Crystal  Theory  Remark  Thermochemical threshold E<sub>th</sub>(0 K) [eV]
gas-phase ion-pair formation e⁻ + FeCpH → FeH⁺ + Cp⁻ + e⁻  B2GP-PLYP-D3(BJ)//ωB97X-D3(BJ)  not checked against measurements  9.34
dissociative ionization of gaseous MoO<sub>2</sub>(NH<sub>2</sub>)<sub>2</sub> to MoO<sub>2</sub>(NH<sub>2</sub>)⁺ + NH<sub>2</sub> + 2e⁻ by electron impact  r²SCAN-D4//ωB97X-D3(BJ)  not checked against measurements  12.17
gas-phase dissociative ionization e⁻ + GeCl(NMe2) → GeCl + NMe2⁺ + 2 e⁻  r²SCAN-D4//ωB97X-D3(BJ)  not checked against measurements; a ground state's spin is unsure; the ion is taken intact, though it has a lower isomer  11.78
gas-phase ion-pair formation e⁻ + phenol → OPh⁺ + H⁻ + e⁻  r²SCAN-D4//ωB97X-D3(BJ)  not checked against measurements  11.58